r2SCAN+rVV10 + spin-orbit coupling run on Ga_ad on free-standing ML GaTe (remark: depends on the cell's size; such values missed their lab check) finished: charge-state transition level (0/−1) referenced to the VBM = 1.86 eV, charge-state transition level (0/−1) under the CBM = -0.15 eV, ε(0/-1) vs. vacuum = -3.54 eV